First-principles data

## amorphous In-Zn oxide (In:Zn = 1:5), Zn atom (bonded to 4 O; 2.62 Å from the defect) at interstitial H (charge +1; as a hydroxyl; nearest metals Zn at 2.4 Å, Zn at 2.5 Å, Zn at 2.5 Å, Zn at 2.6 Å and In at 2.7 Å)
LAK on r2SCAN geometries results
remark: such values missed their lab check; a learned potential made the glass
⁶⁷Zn C_Q: 30.8 MHz

## amorphous Ga-Zn oxide (Ga:Zn = 1:1), Zn atom (bonded to 4 O; 3.22 Å from the defect) at an O vacancy with one H 3.9 Å away (charge -1; as H on metal; the missing O was bonded to 3 Ga; the metals nearest to the vacant site are Ga at 1.3 Å, Ga at 1.5 Å, Zn at 1.8 Å, Zn at 3.2 Å and Zn at 3.3 Å)
LAK on r2SCAN geometries results
remark: such values missed their lab check; a learned potential made the glass; metals trap two of the electrons
⁶⁷Zn C_Q: -13.2 MHz

## indium zinc oxide (amorphous, 1 In per 2 Zn), Zn atom (bonded to 4 O; 2.89 Å from the defect) at interstitial H (charge -1; as a hydroxyl; nearest metals Zn at 2.5 Å, Zn at 2.6 Å, Zn at 2.7 Å, Zn at 2.8 Å and Zn at 2.9 Å)
LAK on r2SCAN geometries results
remark: such values missed their lab check; a learned potential made the glass; it may ionize in a larger cell; metals trap two of the electrons, and in HSE06 such forms are almost never as stable as charge +1; includes a lasting rearrangement of the glass
⁶⁷Zn C_Q: 23.5 MHz

## indium zinc oxide (amorphous, 1 In per 3 Zn), Zn atom (bonded to 4 O; 3.95 Å from the defect) at an O vacancy (charge +2; the missing O was bonded to 1 In and 3 Zn; nearest metals Zn at 2.2 Å, Zn at 2.2 Å, In at 2.6 Å, Zn at 2.6 Å and Zn at 3.5 Å)
LAK on r2SCAN geometries results
remark: such values missed their lab check; a learned potential made the glass; the sign means little, as η is near 1
⁶⁷Zn C_Q: 29.0 MHz